- 4H-SiC, Al incorporated on the Si sublattice adjacent to a C-on-Si antisite, 4H polytype, charge 0, spin 1/2, on the quasi-cubic site of Si and the quasi-cubic site of Si, about C1 symmetry, nucleus: Si with 4 C at 1.86 to 1.94 Å, 1.94 Å from the atom with the most spin: DD-PBE0 on HSE06 geometries (remark: the isotropic part lacks core polarization) isotropic ²⁹Si hyperfine coupling a 19.5 MHz, axial ²⁹Si hyperfine coupling b (A∥ = a + 2b) -0.41 MHz